DFT results

formula & space group & case & theory & remark & result \\
\hline
solid Nd(C2H12B2N)3(thf) (C2H12B2N has SMILES [BH3-][N+]([BH3-])(C)C) & - & molecular crystal, space group Pca21, 8 formula units per primitive cell, an ordered model of a disordered crystal & PBE0-D4//rev-vdW-DF2 & the same calculation in rev-vdW-DF2 missed its lab check on differences between like compounds & static sublimation energy without vibrational contributions 116.2 kJ mol⁻¹; ΔH_sub(298 K) estimated as ΔE_static − 2RT 111.2 kJ mol⁻¹; D4 dispersion contribution to the static sublimation energy 123.3 kJ mol⁻¹ \\
TiO₂ (anatase, (101) surface, no adsorbates) & - & ordered monolayer of the alcohol C10H5F17O (R-OH → RO* + H*, R = 1H,1H,2H,2H-perfluorodecyl, H* on a surface anion) & BEEF-vdW on rev-vdW-DF2 geometries & this kind of calculation missed its lab check; at one density or more, protons moved, so the layer isn't quite the equation's product & packing density with the lowest energy per molecule among 2.07, 2.58 and 3.45 3.45 molecules/nm² \\
surface step Zr(CH₃)Br₃* + H* → ZrBr₃* + CH₄* on the Al-terminated (110) surface of D0_23 ZrAl₃ & - & - & rev-vdW-DF2 & this method puts whole depositions too far uphill & ΔrE for separately adsorbed species 0.31 eV \\
HfC & Fm3̄m, cubic & substitutional Co impurity at the C site (Co(C)) & r2SCAN & not checked against measurements & defect formation energy of dissolved Co, carbon chemical potential from diamond, Co from its bulk 5.08 eV \\
hydroxylated wurtzite ZnO(0001), with 5.6 bridging OH per nm² & - & surface O atom (bonded to 2 H and Zn; donating 2 H bonds to O; 0.6 Å above the adsorbate-free surface's top heavy atom) beside intact adsorbed HfCl4, coverage 0.92 per nm² & r2SCAN+rVV10 & the slab has an unscreened polarization field; a bond of the surface opens & distance from O to its nearest bonded H neighbour 0.99 Å; longest O–H bond length 1.00 Å; d_O-Zn 2.04 Å; closest H···O contact among donated hydrogen bonds 1.71 Å \\
RhH(PF₃)₃ + N₂H₄ → RhH(NH₂)₂(PF₃)₃ (gas phase, oxidative addition) & - & - & ωB97X-D3(BJ) & a species has a lower, rearranged form; a species is a high-lying quintet, not what would really form & ΔrS(298 K, 1 bar) -79.6 J/(mol K); ΔZPVE from reactants to products -28.1 kJ mol⁻¹ \\
α-quartz SiO₂ & - & substitutional Bi impurity at the Si site (Bi(Si)), charge 0, spin 1/2, about C1 symmetry, nucleus: O with 2 Si at 1.59 to 1.60 Å, 2.54 Å from the atom with the most spin & HSE06 & - & ¹⁷O A-tensor eigenvalue of smallest magnitude -6.43 MHz; ¹⁷O A-tensor eigenvalue of intermediate magnitude -6.56 MHz; principal component of A(¹⁷O) with the largest absolute value -13.6 MHz; core spin-polarisation contribution to A_iso(¹⁷O) 1.69 MHz \\
As vacancy near the Al₂O₃/Ga-terminated GaAs(001) interface & - & interface 1 (Al₂O₃ on the upper cation-terminated (001) face of GaAs), 4.7 Å into GaAs, bonded to 4 Ga & HSE06 & one site in one model & net spin polarization N↑ − N↓ in charge state -1 0.00 μ_B; shortest Ga-Ga distance across the vacancy in charge state -1 2.66 Å \\
Zr–O bond cleavage in Zr(OH)₃-OZr(OH)₃ (a cluster model of ZrO₂) by HF₂⁻ in aqueous solution & - & 3 additional explicit waters, etchant concentration 1 mol/L, via initial coordination of the entering group to the metal & ωB97M-V/SMD//B3LYP-D4 & this method missed its lab check; includes the metal's uptake of water; the metal may hold too few waters; forms with a further bridge, which can be much lower, were left out & Gibbs free energy of the reactant complex relative to the separated reactants at 25 °C -58.3 kJ mol⁻¹; G(TS1) − G(separated reactants) for Zr–F formation at 25 °C -43.3 kJ mol⁻¹; Gibbs energy change at 25 °C from the separated reactants to the first intermediate (bond uncleaved, metal bearing a new group other than water) -118.1 kJ mol⁻¹; G_rel(TS2) at 25 °C (Zr–F bond making, isolated reactants = 0) -84.6 kJ mol⁻¹; ΔG of the second intermediate vs. separated reactants (bond intact, new ligand other than H2O on the metal, 25 °C) -155.7 kJ mol⁻¹; Gibbs energy of the third transition state relative to the separated reactants (Zr-O forms and Zr-O breaks, 25 °C) -106.3 kJ/mol \\
shorted MIM structure with TiN(001) plates and a (001)-oriented P4mm PbZr₀.₅Ti₀.₅O₃ insulator & - & 17 cation planes thick, ending in (Zr,Ti)O2, ordered alloy, rock-salt TiN strained to fit the film, abrupt single-domain model & PBEsol on r2SCAN+rVV10 geometries & not checked against measurements; the electrode is strained by up to 5.5%; carriers spilled into the film in r2SCAN+rVV10, so barriers and fields reflect a pinned band edge, not the interface & out-of-plane internal field E_int in the film (positive if parallel to the polarization) -1.5 MV/cm \\
Nb(CH₃)₃Cl₂_ad → Nb(CH₃)₂Cl₂_ad + CH₃_ad on H-precovered NbSi₂(101̄2) (Si-term., 9.8 H_ad/nm²) & - & 1.53 nm² surface supercell & rev-vdW-DF2 & the layer rearranges into a higher form than its reference, and a lower one may exist & length of the breaking Nb-C bond in the transition state 3.20 Å; imaginary frequency of the transition state (magnitude, rigid slab) 168 1/cm; net adsorbate charge at the transition state from Bader analysis -1.22 e; zero-point energy contribution to the forward activation barrier -0.03 eV \\
reaction Co(acac)3* → Co(CH3C(O)CHC(CH2)O)(acac)2* + H* on Si-terminated CoSi2(111) precovered with 4.0 I per nm² & - & 1.49 nm² cell, acac: acetylacetonate & optB88-vdW//rev-vdW-DF2 & the same calculation in rev-vdW-DF2 missed its lab check on clean surfaces' barriers; it binds differently on the clean surface & difference in gas-referenced transition-state energy between the covered and clean surfaces (covered − clean) 0.38 eV \\
GaAlAs2 (P-4m2) with Mg on 6.25% of the Ga sites (6.8×10²⁰ cm⁻³) & - & ordered alloy, periodic array of neutral dopants, at the undoped r2SCAN lattice, no spin-orbit coupling & HSE06 on r2SCAN geometries & not checked against measurements & hole–dopant scattering potential (rms matrix element × cell volume) for states 0.55 Å⁻¹ apart and 0.21 eV from the band edge 11 eV Å³ \\
rutile SnO2 & P42/mnm & Mn on Sn's site, charge 0, spin 3/2, about D2h symmetry, nucleus: O with 1 Mn at 1.94 Å and 2 Sn at 2.08 to 2.09 Å, 1.94 Å from the atom with the most spin, mean of 4 alike & r2SCAN on HSE06 geometries & in a test radical the isotropic part was over 25% off the all-electron value & isotropic ¹⁷O hyperfine constant A_iso -0.76 MHz; A_dip(¹⁷O) (A∥ = A_iso + 2A_dip) 2.85 MHz \\
isolated neutral La–Re atom pair & - & energy: CM frame, scattering: classical, potential: repulsive part, state: lowest found & scalar-relativistic r2SCAN & not checked against measurements & σMT(E = 100 eV) 5.37 Å²; σMT(E = 300 eV) 3.68 Å²; σMT(E = 1000 eV) 2.19 Å²; σMT(E = 3000 eV) 1.24 Å² \\
Mg,Ta:Hf₀.₅Zr₀.₅O₂, orthorhombic Pbcn, 6.25% Mg + 12.5% Ta on cation sites & - & zero stress, one Hf₁₃Zr₁₃Ta₄Mg₂O₆₄ special quasirandom structure (SQS) & r2SCAN+rVV10 & - & effective coordination number around Ta 5.7; mean bond distance of Ta to its bonded neighbours 1.986 Å; effective coordination number around Hf 5.8; mean bond distance of Hf to its bonded neighbours 2.076 Å; effective coordination number around Zr 5.6; mean bond distance of Zr to its bonded neighbours 2.087 Å \\
Ge-O bond cleavage of cluster GeH(SiH₃)₂-OH (modelling SiGe) by aqueous OH⁻ & - & with 3 extra explicit water molecules and 1 M etchant, via an associative route & LC-ωPBE-D3(BJ)/SMD//B3LYP-D4 & this method missed its lab check; the change with temperature is unreliable & log10 of the Eyring rate constant per bond (s⁻¹) at 80 °C and 1 M etchant 5.1 \\
amorphous 2:3:1 indium-gallium-zinc oxide & - & Ga atom (bonded to 4 O; 3.65 Å from the defect) at an O vacancy (charge 0; the missing O was bonded to 2 Ga and 1 Zn; nearest metals Ga at 1.5 Å, Zn at 1.8 Å, In at 2.5 Å, Ga at 3.0 Å and Zn at 3.2 Å) & r2SCAN & such values missed their lab check; a learned potential made the glass & ⁷¹Ga quadrupolar coupling constant C_Q -11.3 MHz; electric-field-gradient (EFG) asymmetry η 0.56 \\
Ge(111), with one Br on each top Ge atom & - & etch step (*Ge)3GeBr + HF(g) → (*Ge)3GeF + HBr(g) (HF replacing Br), 1.25 nm² cell & ωB97M-V//r2SCAN+rVV10 & r2SCAN+rVV10 missed its lab check on barriers; a higher saddle may lie on the way & reaction barrier with respect to the adsorbed reactant 1.64 eV; TS energy relative to separated reactants 1.47 eV; reverse reaction barrier with the products still adsorbed 1.16 eV \\
a free-standing (011) film of 8 cation layers cut from monoclinic (P21/c) Hf0.5Zr0.5O2 & - & Hf and Zr in alternate planes, with 3 HF taken up on each face per 38 Å² cell & r2SCAN+rVV10 & not checked against measurements; sensitive to the arrangement of H & effective co-ordination number of cation layer 7, counting inwards from the face whose vacuum level is higher 6.5; effective co-ordination number of cation layer 8, counting inwards from the face whose vacuum level is higher 6.5 \\
α-In₂Se₃-structured In₂S₃ bilayer, back to back with the fourfold sides outermost, AbBcA BaCcB → AbBcA CbAaC sliding & - & -4% in-plane biaxial strain, sites labeled bottom to top, uppercase for anions and lowercase for cations & r2SCAN+rVV10 & not checked against measurements & magnitude of ΔV across a lone α-In₂Se₃-type In₂S₃ layer on this lattice 1.691 V; monolayer 2D elastic constant C11 109.4 N/m; monolayer 2D elastic constant C12 47.2 N/m \\
Sb_Bi in free-standing monolayer BiOCl & - & - & r2SCAN+rVV10 & - & stable defect charge q (EF = midgap) 0.00 e \\
amorphous InGaZnO4 with 6.9 OH per nm² & - & band of the O-H stretch of hydrogen-bonded OH bonded to Ga and In (one mode per cell) at the reacting site before the step O-H* + HfCl4 → O-HfCl3* + HCl, 1.2 nm² cell & r2SCAN+rVV10 & not checked against measurements; one small patch, and a learned potential made the glass & surface-normal component of the infrared intensity per cell 9.2 km/mol \\
4H-SiC & - & substitutional Cd impurity at the Si site (Cd(Si)), 4H polytype, charge -1, spin 1/2, on the hexagonal site of Si, about C1 symmetry, nucleus: Si with 4 C at 1.85 to 1.89 Å, 1.85 Å from the atom with the most spin & r2SCAN on HSE06 geometries & - & net spin within the atom's Voronoi cell 0.006 electrons \\
amorphous Ga-Zn oxide (Ga:Zn = 5:1) & - & O atom (bonded to 3 Ga; 2.61 Å from the defect) at an O vacancy (charge +2; the missing O was bonded to 2 Ga and 1 Zn; nearest metals Ga at 2.1 Å, Ga at 2.5 Å, Zn at 2.6 Å, Ga at 2.9 Å and Ga at 3.3 Å) & r2SCAN & such values missed their lab check; a learned potential made the glass; includes a lasting rearrangement of the glass & oxygen-17 quadrupolar coupling C_Q -4.57 MHz; electric-field-gradient (EFG) asymmetry η 0.62 \\
reaction EtCpH* → (EtCp)* + H* on Si-terminated NiSi2(111) precovered with 13.0 Si per nm² & - & 1.15 nm² cell, EtCpH: 1-ethylcyclopentadiene & RPBE//rev-vdW-DF2 & the barrier may be too high, as the path starts above the reactants' lowest state; the surface itself rearranges & transition-state energy referenced to the vapour-phase reactant 1.01 eV; difference in gas-referenced transition-state energy between the covered and clean surfaces (covered − clean) 0.29 eV \\
reaction MoH2Cp2* + H* → MoHCp2* + H2* on Mo(111) & - & - & rev-vdW-DF2 & this method puts whole depositions too far uphill; an adsorbate's ring lies on the surface, and has nearly left its metal & ΔrE for separately adsorbed species 0.94 eV \\
clean W(110) & - & N atom (in NH2; bonded to 2 H, and to 2 W of the surface; one of 2 alike) of the adsorbed product of the step N2H4 → NH2* + NH2* (N2H4 dissociates at its N-N bond), surface coverage 0.88 nm⁻² & r2SCAN ΔSCF on r2SCAN+rVV10 geometries & its lab check passed, but had no case like this; the product may have lower forms & EB(N 1s) (EF = 0, calibrated to one experimental line) 398.26 eV \\
amorphous In-Zn oxide (In:Zn = 1:2) & - & Zn atom (bonded to 4 O; 3.22 Å from the defect) at interstitial H (charge -1; as H on metal; nearest metals Zn at 1.7 Å, In at 2.0 Å, Zn at 2.7 Å, In at 2.8 Å and Zn at 2.9 Å) & r2SCAN & not checked against measurements; a learned potential made the glass; usually not the lowest form at this charge; includes a lasting rearrangement of the glass; without the cell's charged background, about 0.2 eV higher per unit of positive charge; with the core hole its sign may differ & initial-state ΔBE(Zn 1s) vs. the Zn mean in the defect-free film -0.22 eV; initial-state zinc 1s core-electron binding energy minus that of the same atom without the defect -0.11 eV \\
α-GaN & - & Tc on Ga's site, charge +2, spin 1, about C3v symmetry, nucleus: Tc with 4 N at 1.90 to 1.92 Å, part of the defect and with the most spin & HSE06 & transition-metal guests' couplings missed their lab check; the orbital term is left out, and may be large & smallest-magnitude principal value of the ⁹⁹Tc hyperfine tensor -234 MHz; ⁹⁹Tc HFC tensor principal component (intermediate in magnitude) -266 MHz; ⁹⁹Tc principal hyperfine coupling constant of largest magnitude -266 MHz; core-polarization contribution to the ⁹⁹Tc isotropic hyperfine coupling -71.5 MHz \\
TiSi₂ & Cmcm, orthorhombic & interstitial Be (Beᵢ) diffusion, axes a < c < b & optB86b-vdW on r2SCAN geometries & not checked against measurements & activation energy for migration in the [001] direction 2.29 eV; migration barrier within the (010) plane 2.36 eV; 3D migration barrier 2.53 eV; transition-state solution energy of Be, highest saddle, vs. elemental bulk Be 3.93 eV \\
5-atom niobium cluster on the bare (0001) face of β-Si₃N₄ & - & most favorable adsorption geometry found, cluster unreacted with the surface & r2SCAN+rVV10 & this method missed its lab check; the surface is metastable, as it has a lower form; the flat form isn't level & energy per atom relative to the bulk metal 0.21 eV; Eb/n relative to isolated gas-phase atoms (positive = bound) 6.55 eV \\